DFT results

crystal, symmetry, system, functional, remark, result
H/Si(001)-(2×1) (fully covered apart from the reacting sites), -, "band of the Ge-N stretch of NH2 bonded to Ge (mixed with the wag of NH2 bonded to Ge; the higher in wavenumber of 2 such; one mode per cell) at the reacting site after the step NH3(g) → NH2* + H* (at the two atoms of one dimer (bare Ge and bare Ge)), 2.4 nm² cell", DFT-PBEsol, the product may have lower forms, vibrational frequency in the harmonic approximation 655 cm^-1
monoclinic hafnium(IV) oxide, -, "C replacing O complexed with Ti replacing Hf (C_O–Ti_Hf), charge +4, at a 3-fold site of O, C1 symmetry, local vibrational mode: the highest of 3, mainly a stretch of O-C", RPBE at r²SCAN's lattice, "its lab check passed, but had no case like this", vibrational frequency in the harmonic approximation 1319 cm^-1
α-cristobalite SiO2(101) slab bearing 4.9 NH2 per square nanometer of surface, -, "gain peak (mostly the umbrella of CH3 bonded to Si) in the infrared difference spectrum (after less before, reacting groups only, field normal to the surface, 20 cm-1 line width) of the step N-H* + SiMe3(NMe2) → N-SiMe3* + HNMe2, 1.6 nm² cell", r²SCAN+rVV10, such values missed their lab check in r2SCAN+rVV10; one of several forms of this termination; the product may have lower forms, vibrational frequency in the harmonic approximation 1262 cm^-1
wurtzite GaN, P63mc, "F on N's site next to interstitial H, charge +1, C1 symmetry, local vibrational mode: the highest of 4", PBEsol at r²SCAN's lattice, -, "harmonic mode frequency ω (72-site supercell, Brillouin zone sampled at one point) 1846 cm^-1"
bare (0001) facet of β-phase Si3N4, -, "band of the N-C stretch of CH3 bonded to N (mixed with the rock of CH3 bonded to C; the higher in wavenumber of 2 such; one mode per cell) at the reacting site after the step Hf(NEtMe)4 → Hf(NEtMe)3* + NEtMe*, 1.5 nm² cell", DFT-PBEsol, such values missed their lab check in r2SCAN+rVV10; the product may have lower forms, vibrational frequency in the harmonic approximation 1016 cm^-1
4H-SiC, P63mc, "interstitial N next to interstitial N, 4H polytype, charge -2, Cs symmetry, local vibrational mode: the 4th highest of 6 found about its light atoms, mostly of atoms other than the defect's N and N", DFT-r2SCAN, further local modes may be missing, vibrational frequency in the harmonic approximation 1018 cm^-1; harmonic LVM frequency (defect nitrogen pair as ¹⁵N¹⁵N instead of ¹⁴N¹⁴N) 1016 cm^-1; harmonic frequency with ¹³C replacing one ¹²C atom 1.44 Å from the defect's N 993 cm^-1